Calculated properties

Sr4Cu2N in I4/mmm; PET-OMat-S (machine-learned potential); lowest ω_opt(Γ) (< 0 if imaginary) 53.19 cm⁻¹
nickel aluminum phosphide NiAlP in #216; SG4; lowest ω_opt(Γ) (< 0 if imaginary) 267.7 cm⁻¹
Zr5Mo in C2/m, -1.2% biaxial strain in the (001) plane; DFT (r2SCAN); lowest ω_opt(Γ) (< 0 if imaginary) -29.28 cm⁻¹
EuLiSF in #129; hybrid DFT (HSE06); lowest ω_opt(Γ) (< 0 if imaginary) 79.90 cm⁻¹
KGaC2O6 in #148, on the lattice of KAlC2O6; DFT-PBEsol; lowest ω_opt(Γ) (< 0 if imaginary) 125.3 cm⁻¹; one-third of the trace of the high-frequency dielectric tensor 2.839; n∞ (orientational average) 1.685; birefringence n∥ − n⊥ relative to the optic axis -0.239
CdPb4S2Se3 in Imm2, on the lattice of CdHg4S2Se3; DFT-PBEsol; lowest ω_opt(Γ) (< 0 if imaginary) -100.8 cm⁻¹
Al4P2AsSb in #25; GFN1-xTB (tight binding); lowest ω_opt(Γ) (< 0 if imaginary) 37.98 cm⁻¹
Ta2V5 intermetallic in #139, on the lattice of Ta2Nb5; DFT (r2SCAN); lowest ω_opt(Γ) (< 0 if imaginary) 18.43 cm⁻¹
BaCdIn3 in I-4m2; DFT (r2SCAN); lowest ω_opt(Γ) (< 0 if imaginary) 32.89 cm⁻¹
Si2CGe in P63mc; DFT (r2SCAN); lowest ω_opt(Γ) (< 0 if imaginary) 73.05 cm⁻¹
cubic antiperovskite Mg3NAs; DFT-PBEsol; lowest ω_opt(Γ) (< 0 if imaginary) 141.7 cm⁻¹
Ti6ZnSi in Pm-3; PET-OMAD-S (machine-learned potential); lowest ω_opt(Γ) (< 0 if imaginary) 158.2 cm⁻¹
ScInSSe in #160; DFT (r2SCAN); lowest ω_opt(Γ) (< 0 if imaginary) 46.45 cm⁻¹
scandium palladium zinc silicide Sc3Pd2Zn3Si in #189; PET-OMAD-S (machine-learned potential); lowest ω_opt(Γ) (< 0 if imaginary) 105.2 cm⁻¹
Ti2PdAg intermetallic in #225; MACE-MPA-0 (machine-learned potential); lowest ω_opt(Γ) (< 0 if imaginary) 44.52 cm⁻¹
V2Nb2CN3 in #25; PET-OMat-S (machine-learned potential); lowest ω_opt(Γ) (< 0 if imaginary) 154.8 cm⁻¹